Simulation summary

Within BEEF-vdW, the (010) surface of CaLa2HfO6 [P21/c] (9.0 Å film) is found to have an ionization potential of 5.59 eV.
Within vdW-DF2, a neutral Hf vacancy in ordered Hf<sub>0.5</sub>Zr<sub>0.5</sub>N [Pmmn] (simulation box of 32 atoms) is found to have a density of states within about 0.4 eV of the Fermi level of 0.281 states/eV per atom.
Within DFT (PBEsol), Cs2ZrO3 [Cmcm] is found to have a calculated widest gap near the Fermi level of 3.915 eV and a calculated gap between filled and empty levels of 3.915 eV.
A neutral Y vacancy in Y<sub>4</sub>Si<sub>3</sub> [I-43d] (supercell size: 28 atoms, chemical potential limit: Si-rich) was studied in BEEF-vdW (remark: doubtful: it includes the strain energy of another functional's geometry), where its defect formation energy equals 2.45 eV.
Within DFT (PBEsol), the (001) surface of Sc3BiTe2 [Immm] (18.6 Å film) is found to have a density of states within about 0.2 eV of the Fermi level of 0.751 states/eV per atom.
Within rVV10, Ni substituting for Co (next to 2 Ge and 2 P) in Ca2Co4Ge3P [P4mm] (25% Ni) is found to have a density of states within about 0.4 eV of the Fermi level of 0.594 states/eV per atom, a spin polarisation near the Fermi level of -5.34 %, a net spin moment of the cell of 1.071 μB and a largest spin moment on one atom of 0.745 μB.
Na at the Li position in CdLiRb<sub>2</sub>F<sub>6</sub> [Fm-3m] (site fraction 1/4) was studied in DFT-LDA (remark: doubtful: it includes the strain energy of another functional's geometry), where its substitution energy equals 0.81 eV.
the (110) Ir<sub>2</sub>RhTe<sub>6</sub> surface [C2/m] (thickness t = 7.9 Å) was studied in HSE06 hybrid DFT, where its work function equals 5.15 eV.